A P-on-O substitution (P(O)) in alpha-aluminum oxide [R-3c, No. 167] (charge 0, spin 1/2, about C2 symmetry, nucleus: Al with 5 O at 1.78 to 2.12 Å and 1 P at 2.12 Å, 2.12 Å from the atom with the most spin, mean of 2 alike) was studied in hybrid DFT (HSE06), where its quadrupole coupling eQVzz/h of ²⁷Al equals -17.9 MHz, its field-gradient asymmetry η equals 0.28, its net spin on the atom (in its Voronoi cell) equals 0.004 electrons, its net s spin on the atom (in its PAW sphere) equals -0.002 electrons, its net p spin on the atom (in its PAW sphere) equals -0.003 electrons and its net d spin on the atom (in its PAW sphere) equals 0.001 electrons.

A vacancy of Al next to a vacancy of N in wurtzite AlN [P63mc] (charge +1, spin 1/2, about C1 symmetry, nucleus: Al with 4 N at 1.87 to 1.89 Å, 1.88 Å from the atom with the most spin) was studied in PBEsol on HSE06 geometries, where its quadrupole coupling eQVzz/h of ²⁷Al equals 3.02 MHz and its net spin on the atom (in its Voronoi cell) equals 0.006 electrons.